Simulation summary

- amorphous InGaZnO4 with a low mass density of 5.24 g cm⁻³, In atom (bonded to 5 O; 3.37 Å from the defect) at an O vacancy (charge +2; the missing O was bonded to 3 In and 1 Zn; nearest metals In at 2.4 Å, In at 2.6 Å, Zn at 2.8 Å, In at 3.2 Å and Zn at 3.3 Å): r²SCAN (remark: such values missed their lab check, which had only other elements; a learned potential made the glass; includes a lasting rearrangement of the glass) indium-115 quadrupolar coupling C_Q 108 MHz, asymmetry parameter of the nuclear quadrupole interaction 0.69